| Crystal | Space group | Functional | Result |
|---|---|---|---|
| Zr2Ir2BiAs | Pm | DFT (r2SCAN) | electron DOS effective mass 0.098 m_e; effective density of states at the conduction band edge at 300 K 7.7e+17 cm^-3; energy separation to the next conduction band 1.12 eV; valence-band hole effective mass 0.55 m_e; hole DOS effective mass 1.2 m_e; effective density of states at the valence band edge at 300 K 3.4e+19 cm^-3 |
| FrAg$_{3}$O$_{2}$ | #164 | r2SCAN+rVV10 | electron DOS effective mass 1.4 m_e; effective density of states at the conduction band edge at 300 K 4.2e+19 cm^-3; energy separation to the next conduction band 1.56 eV; valence-band hole effective mass 0.91 m_e; hole DOS effective mass 1.7 m_e; effective density of states at the valence band edge at 300 K 5.8e+19 cm^-3 |
| C8H18N4O3 | C2/c | r2SCAN+rVV10 | electron DOS effective mass 1.4 m_e; effective density of states at the conduction band edge at 300 K 4.3e+19 cm^-3; energy separation to the next conduction band 0.03 eV; valence-band hole effective mass 2.7 m_e; hole DOS effective mass 4.1 m_e; effective density of states at the valence band edge at 300 K 2.1e+20 cm^-3 |
| Na$_{3}$Ni$_{2}$FeO$_{6}$ | #12 | r2SCAN+U | electron DOS effective mass 3.6 m_e; effective density of states at the conduction band edge at 300 K 1.7e+20 cm^-3; energy separation to the next conduction band of the same spin 0.45 eV; valence-band hole effective mass 7.7 m_e; hole DOS effective mass 10 m_e; effective density of states at the valence band edge at 300 K 8.1e+20 cm^-3 |
| CuHg$_{2}$NiF$_{8}$ | #2 | r2SCAN+U | electron DOS effective mass 0.56 m_e; effective density of states at the conduction band edge at 300 K 1.1e+19 cm^-3; energy separation to the next conduction band of the same spin 0.32 eV; valence-band hole effective mass 8.2 m_e; hole DOS effective mass 6.7 m_e; effective density of states at the valence band edge at 300 K 4.4e+20 cm^-3 |
| Li2MnF6 | P-3m1 | r2SCAN+U | electron DOS effective mass 19 m_e; effective density of states at the conduction band edge at 300 K 2.1e+21 cm^-3; energy separation to the next conduction band of the same spin 0.00 eV; E$_{CBM}$(opposite spin) − E$_{CBM}$ 0.75 eV; valence-band hole effective mass 6.6 m_e; hole DOS effective mass 4.4 m_e |
| rubidium nickel tribromide (RbNiBr$_{3}$) | #194 | r2SCAN+U+rVV10 | electron DOS effective mass 11 m_e; effective density of states at the conduction band edge at 300 K 9.2e+20 cm^-3; energy separation to the next conduction band of the same spin 0.00 eV; valence-band hole effective mass 2.4 m_e; hole DOS effective mass 7.3 m_e; effective density of states at the valence band edge at 300 K 4.9e+20 cm^-3 |
| NdSiBO$_{5}$ | #144 | DFT (r2SCAN) | electron DOS effective mass 1.8 m_e; effective density of states at the conduction band edge at 300 K 6e+19 cm^-3; energy separation to the next conduction band 0.01 eV; valence-band hole effective mass 2.6 m_e; hole DOS effective mass 8.8 m_e; effective density of states at the valence band edge at 300 K 6.6e+20 cm^-3 |
| Li3CuNi2O6 | C2/m | r2SCAN+U | electron DOS effective mass 5.7 m_e; effective density of states at the conduction band edge at 300 K 3.5e+20 cm^-3; energy separation to the next conduction band of the same spin 0.01 eV; valence-band hole effective mass 1.8 m_e; hole DOS effective mass 3.2 m_e; effective density of states at the valence band edge at 300 K 1.4e+20 cm^-3 |
| PuP$_{4}$O$_{12}$ | #2 | DFT (r2SCAN) | electron DOS effective mass 16 m_e; effective density of states at the conduction band edge at 300 K 1.6e+21 cm^-3; energy separation to the next conduction band of the same spin 0.00 eV; E$_{CBM}$(opposite spin) − E$_{CBM}$ 0.93 eV; valence-band hole effective mass 10 m_e; hole DOS effective mass 5.7 m_e |
| C$_{19}$H$_{16}$F$_{4}$O | #2 | r2SCAN+rVV10 | electron DOS effective mass 7.4 m_e; effective density of states at the conduction band edge at 300 K 5e+20 cm^-3; energy separation to the next conduction band 0.05 eV; valence-band hole effective mass 9.6 m_e; hole DOS effective mass 6.7 m_e; effective density of states at the valence band edge at 300 K 4.3e+20 cm^-3 |
| BaPdO3 | P63/mmc | DFT (r2SCAN) | electron DOS effective mass 4.1 m_e; effective density of states at the conduction band edge at 300 K 2.1e+20 cm^-3; energy separation to the next conduction band 0.01 eV; valence-band hole effective mass 3.6 m_e; hole DOS effective mass 11 m_e; effective density of states at the valence band edge at 300 K 9.6e+20 cm^-3 |
| C$_{5}$H$_{8}$N$_{2}$O$_{2}$ | #62 | r2SCAN+rVV10 | electron DOS effective mass 14 m_e; effective density of states at the conduction band edge at 300 K 1.3e+21 cm^-3; energy separation to the next conduction band 0.00 eV; valence-band hole effective mass 3.4 m_e; hole DOS effective mass 5.3 m_e; effective density of states at the valence band edge at 300 K 3.1e+20 cm^-3 |
| Tl$_{2}$VI$_{4}$Cl$_{2}$ | #12 | r2SCAN+U+rVV10 | electron DOS effective mass 7.9 m_e; effective density of states at the conduction band edge at 300 K 5.6e+20 cm^-3; energy separation to the next conduction band of the same spin 0.01 eV; E$_{CBM}$(opposite spin) − E$_{CBM}$ 0.95 eV; valence-band hole effective mass 1.3 m_e; hole DOS effective mass 3.1 m_e |
| Ba$_{3}$SnTa$_{2}$O$_{9}$ | #164 | DFT (r2SCAN) | electron DOS effective mass 5.7 m_e; effective density of states at the conduction band edge at 300 K 3.4e+20 cm^-3; energy separation to the next conduction band 0.00 eV; valence-band hole effective mass 0.60 m_e; hole DOS effective mass 0.56 m_e; effective density of states at the valence band edge at 300 K 1.1e+19 cm^-3 |
| K$_{2}$Y$_{4}$Cu$_{4}$S$_{9}$ | #12 | DFT (r2SCAN) | electron DOS effective mass 1.3 m_e; effective density of states at the conduction band edge at 300 K 3.5e+19 cm^-3; energy separation to the next conduction band 0.70 eV; valence-band hole effective mass 1.2 m_e; hole DOS effective mass 1.4 m_e; effective density of states at the valence band edge at 300 K 4e+19 cm^-3 |
| lutetium pyrogermanate (Lu$_{2}$Ge$_{2}$O$_{7}$) | #92 | DFT (r2SCAN) | electron DOS effective mass 0.42 m_e; effective density of states at the conduction band edge at 300 K 6.7e+18 cm^-3; energy separation to the next conduction band 1.16 eV; valence-band hole effective mass 9.5 m_e; hole DOS effective mass 11 m_e; effective density of states at the valence band edge at 300 K 8.8e+20 cm^-3 |
| Rb$_{3}$SbSe$_{4}$ | #217 | r2SCAN+rVV10 | electron DOS effective mass 0.76 m_e; effective density of states at the conduction band edge at 300 K 1.7e+19 cm^-3; energy separation to the next conduction band 1.98 eV; valence-band hole effective mass 2.0 m_e; hole DOS effective mass 3.8 m_e; effective density of states at the valence band edge at 300 K 1.8e+20 cm^-3 |
| KCuOsCl$_{6}$ | #5 | r2SCAN+rVV10 | electron DOS effective mass 9.0 m_e; effective density of states at the conduction band edge at 300 K 6.8e+20 cm^-3; energy separation to the next conduction band of the same spin 0.12 eV; E$_{CBM}$(opposite spin) − E$_{CBM}$ 2.01 eV; valence-band hole effective mass 4.5 m_e; hole DOS effective mass 5.5 m_e |
| Rb2TlHoF6 | I4/m | DFT (r2SCAN) | electron DOS effective mass 2.5 m_e; effective density of states at the conduction band edge at 300 K 9.6e+19 cm^-3; energy separation to the next conduction band 0.74 eV; valence-band hole effective mass 1.6 m_e; hole DOS effective mass 3.7 m_e; effective density of states at the valence band edge at 300 K 1.8e+20 cm^-3 |
| Pb$_{2}$CoNpO$_{8}$ | #65 | DFT (r2SCAN) | electron DOS effective mass 4.8 m_e; effective density of states at the conduction band edge at 300 K 2.6e+20 cm^-3; energy separation to the next conduction band of the same spin 0.01 eV; valence-band hole effective mass 16 m_e; hole DOS effective mass 10 m_e; effective density of states at the valence band edge at 300 K 8e+20 cm^-3 |
| C8H8O2 | P-1 | r2SCAN+rVV10 | electron DOS effective mass 3.3 m_e; effective density of states at the conduction band edge at 300 K 1.5e+20 cm^-3; energy separation to the next conduction band 0.47 eV; valence-band hole effective mass 2.8 m_e; hole DOS effective mass 7.6 m_e; effective density of states at the valence band edge at 300 K 5.2e+20 cm^-3 |
| (H$_{3}$O)Ag(HSO$_{4}$)$_{2}$ | #14 | r2SCAN+rVV10 | electron DOS effective mass 0.56 m_e; effective density of states at the conduction band edge at 300 K 1e+19 cm^-3; energy separation to the next conduction band 0.65 eV; valence-band hole effective mass 18 m_e; hole DOS effective mass 16 m_e; effective density of states at the valence band edge at 300 K 1.6e+21 cm^-3 |
| SrZn(OH)$_{4}$·H$_{2}$O | #2 | DFT (r2SCAN) | electron DOS effective mass 0.47 m_e; effective density of states at the conduction band edge at 300 K 8e+18 cm^-3; energy separation to the next conduction band 2.58 eV; valence-band hole effective mass 6.1 m_e; hole DOS effective mass 11 m_e; effective density of states at the valence band edge at 300 K 9.4e+20 cm^-3 |